DFT results

compound	space group	method	remark	result
cubic Rh(110)/cubic SiGe(110) contact	-	r2SCAN+rVV10 with HSE06 band edges	this method failed a lab check: a barrier's change between two metals on one substrate	Schottky barrier Φ_n 0.735 eV; Schottky barrier Φ_p 0.273 eV
tetragonal IrMg2B2	P4/mbm	PBEsol	-	theoretical density 7.44 g/cc; formation energy with respect to competing phases 190 meV atom⁻¹; total density of states (TDOS) at E_F 0.41 per eV per atom